Computed values

Rh5PtAl6 (space group Cmmm) by r²SCAN -> formation energy -1.13 eV/atom